Computed values

[GGA-PBEsol] hexagonal Y4ZnN3 (space group P6_3/mmc, No. 194), neutral zinc-site vacancy (V_Zn), 48-atom cell, from the pure elements: defect formation enthalpy ΔH_f = 0.86 eV
[PET-OMAD-S (machine-learned potential)] trigonal Sc6PtBi2 (space group P31m, No. 157), neutral bismuth self-interstitial (Bi_i), 27-atom cell, from the pure elements: defect formation enthalpy ΔH_f = 1.33 eV
[HSE06] PtAu4Ag (space group Cmmm), neutral Pt-on-Ag antisite, 36-atom cell, from the pure elements (remark: doubtful: it includes the strain energy of another functional's geometry): defect formation enthalpy ΔH_f = 0.16 eV
[SevenNet-0 (machine-learned potential)] trigonal ZrNb2MoN4 (space group P3m1, No. 156), neutral zirconium-site vacancy (V_Zr), 32-atom cell, from the pure elements: defect formation enthalpy ΔH_f = 1.72 eV
[HSE06] tetragonal CaMg14Zr (space group P4/mmm, No. 123), neutral antisite zirconium on the magnesium sublattice (Zr_Mg) (site 1 of 5), 32-atom cell, from the pure elements (remark: doubtful: it includes the strain energy of another functional's geometry): defect formation enthalpy ΔH_f = 0.04 eV
[MACE-MPA-0 (machine-learned potential)] tetragonal Au5SiSb (space group P4/mmm, No. 123), neutral nitrogen interstitial (N_i), 28-atom cell, from the pure elements: defect formation enthalpy ΔH_f = 1.75 eV
[GGA-PBEsol] Mg4AuCu (space group I422), neutral Au-on-Mg antisite, 48-atom cell, from the pure elements: defect formation enthalpy ΔH_f = -0.25 eV
[r²SCAN+SOC] tetragonal Sr2Sc2Bi2S (space group I4/mmm, No. 139), neutral antisite strontium on the bismuth sublattice (Sr_Bi), 35-atom cell, from the pure elements (remark: doubtful: it includes the strain energy of another functional's geometry): defect formation enthalpy ΔH_f = 4.66 eV
[r²SCAN+SOC] tetragonal Mg4RhCu3 (space group P4/mmm, No. 123), neutral hydrogen interstitial (H_i), 32-atom cell, from the pure elements (remark: doubtful: it includes the strain energy of another functional's geometry): defect formation enthalpy ΔH_f = -0.09 eV
[r²SCAN+rVV10] Ta2WMoN4 (space group P2/m), neutral Ta vacancy (site 2 of 2), 32-atom cell, from the pure elements (remark: doubtful: it includes the strain energy of another functional's geometry): defect formation enthalpy ΔH_f = 2.05 eV
[GGA-PBEsol] tetragonal CuSnSb2 (space group I-42d, No. 122), neutral copper-site vacancy (V_Cu), 32-atom cell, from the pure elements: defect formation enthalpy ΔH_f = 0.52 eV
[PET-OMat-S (machine-learned potential)] MnMoP2 (space group P63/mmc), neutral P vacancy, 32-atom cell, from the pure elements: defect formation enthalpy ΔH_f = 2.45 eV
[LDA] InGa4AsSb4 (space group R3m), neutral As-on-Sb antisite (site 4 of 4), 30-atom cell, from the pure elements (remark: doubtful: it includes the strain energy of another functional's geometry): defect formation enthalpy ΔH_f = -0.11 eV
[HSE06] tetragonal V3Pd2 (space group I4/mmm, No. 139), neutral vanadium-site vacancy (v_V) (8-fold site), 25-atom cell, V-rich (remark: doubtful: it includes the strain energy of another functional's geometry): defect formation enthalpy ΔH_f = 2.86 eV
[optB88-vdW] rhombohedral Ca2Rh3As (space group R-3m, No. 166), neutral rhodium-site vacancy (V_Rh), 24-atom cell, from the pure elements (remark: doubtful: it includes the strain energy of another functional's geometry): defect formation enthalpy ΔH_f = 1.13 eV
[HSE06] Pb5ZnS5Te (space group P1), neutral Pb vacancy (next to 3 S), 24-atom cell, from the pure elements (remark: doubtful: it includes the strain energy of another functional's geometry): defect formation enthalpy ΔH_f = 2.53 eV